| crystal | symmetry | system | method | remark | result |
|---|---|---|---|---|---|
| Cs2BiF6 | P-3m1 | - | DFT (r2SCAN) | doubtful: the average over energy may be far from the value at the Fermi level itself, and can even change the other way | N(E) within ~0.2 eV of E_F 0.573 states/eV per atom |
| Pd7SnSb2 | #139 | Pd_i^× center, pure-element reservoirs, 30-atom supercell | DFT (PBEsol) | - | formation energy E_f -0.3 eV |